Calculated properties

- monoclinic Ga4PNAs2 (Pm): GAM energy of mixing from Ga2NAs and Ga2PAs in the Pmc21 structure 40.07 meV/atom